Q: What does DFT-r2SCAN give for Au3 Co4 Cu1 Ni2 Pt6 [P1]?
A: The density of states within about 0.4 eV of the Fermi energy is 0.696 states/eV per atom, the spin polarisation in the vicinity of the Fermi level is -52.49 % and the maximum spin magnetic moment on a single atom is 2.140 Bohr magnetons.

Task: estimate the DFT-r2SCAN result for C1 N6 Nb6 W1 [Cm].
Answer: density of states within about 0.4 eV of the Fermi energy 0.138 states/eV per atom

Task: estimate the DFT-HSE06 result for a neutral platinum-on-lanthanum antisite (next to 2 Pt and 2 Ru) in La8 Pt2 Ru3 [P1̄] (26 atoms/cell).
Answer: density of states within about 0.4 eV of the Fermi energy 0.560 states/eV per atom

Q: What does DFT-HSE06 give for a lead dopant on a silver site in Ag1 Y4 [I4/m] (sublattice concentration 1/5)?
A: The density of states within about 0.4 eV of the Fermi energy is 1.044 states/eV per atom.

Q: What does DFT-r2SCAN give for Al5 Cd1 Co6 Si3 [C2/m] (close dopant pair)?
A: The density of states within about 0.4 eV of the Fermi energy is 0.603 states/eV per atom and the E(pair) − E(isolated defects) is -0.244 eV.

Task: estimate the DFT-r2SCAN result for Ag substituting for Pd in Pd2B [Pnnm] (1 in 16).
Answer: density of states within about 0.4 eV of the Fermi energy 0.252 states/eV per atom

Q: What does OFR2 give for a neutral vanadium-on-tantalum antisite (site 3 of 5) in C3 Ta5 V1 [P3m1] (36 atoms/cell)?
A: The density of states within about 0.4 eV of the Fermi energy is 0.355 states/eV per atom.

Q: What does PBEsol+D3 give for BaSi [Pnma]?
A: The density of states within about 0.4 eV of the Fermi energy is 0.482 states/eV per atom.

Q: What does DFT-PBEsol give for a neutral Ba vacancy (site 1 of 2) in Ba3Fe2SnO9 [P4/mmm] (30-atom cell)?
A: The density of states within about 0.4 eV of the Fermi energy is 0.301 states/eV per atom and the maximum spin magnetic moment on a single atom is 2.626 Bohr magnetons.

Q: What does DFT-r2SCAN give for Hf1 Mo1 Rh1 Zr1 [P4mm]?
A: The density of states within about 0.4 eV of the Fermi energy is 0.753 states/eV per atom.

Q: What does HLE17 give for neutral interstitial copper in As1 Cu1 Se1 [Pnma] (24 atoms/cell)?
A: The density of states within about 0.4 eV of the Fermi energy is 0.137 states/eV per atom.

Q: What does DFT-PBEsol give for a tin dopant on a tantalum site in Al2 Ta1 Zn1 [P4/mmm] (sublattice concentration 1/8)?
A: The density of states within about 0.4 eV of the Fermi energy is 0.411 states/eV per atom.